Simulation summary

| Formula | Symmetry | Case | Theory | Remark | Result |
|---|---|---|---|---|---|
| chalcopyrite CdSiAs₂ | I4̄2d | As-on-Cd antisite, in the growth that favours it most | r2SCAN with HSE06 band edges | - | ΔEf(q = +1) with the Fermi energy at the VBM 0.89 eV; ΔEf(q = 0) with the Fermi energy at the VBM 1.76 eV; ΔEf(q = -1) with the Fermi energy at the VBM 2.94 eV; ΔEf(q = -2) with the Fermi energy at the VBM 4.70 eV; ΔEf(q = -3) with the Fermi energy at the VBM 6.41 eV |
| Ca₃B₂N₄ | Pnnm | Li dopant on a Ca site, site 4g at 0.25 0.24 0 | r2SCAN with HSE06 band edges | further charges may be stable | ε(0/1−) − Ev 0.49 eV; Ec − ε(0/1−) 3.08 eV |